* orthorhombic sodium ozonide [Imm2, No. 44], (110) slab, 13.4-Å-thick slab: PBEsol+D3(BJ) calculated band gap 0.00 eV
* NaO [Immm], (010) surface, 12.1 Å film: MGGAC ionization potential (IP) 4.11 eV
* tetragonal Rb2TeAt6 [I4/m, No. 87], neutral Te-on-At antisite (5-fold site), calculated in a cell of 36 atoms: M08-HX calculated highest occupied to lowest unoccupied eigenvalue gap 3.092 eV, net spin magnetisation per cell 1 μ_B, max. atomic spin moment m_s 0.648 μ_B
* tetragonal MgLaSb2 [P4/nmm, No. 129], neutral Mg vacancy, relative to the pure elements, supercell of 32 atoms: HSE06 (remark: doubtful: it includes the strain energy of another functional's geometry) formation energy E_f -0.42 eV